First-principles data

[LDA] Sn3GeO8 [No. 71]: a-axis length = 6.226 Å, lattice constant b = 6.557 Å, unit-cell edge length c = 6.573 Å